First-principles data

* H4FeO2Br2 (space group C2/m), spins up-down-up-down: hybrid DFT (HSE06) net moment 0.00 μB per atom